First-principles data

DFT (LDA) predicts that C₂N₂S₂Se (Pnma) has an orientationally averaged effective hole mass (harmonic average) of 2.351 m_e.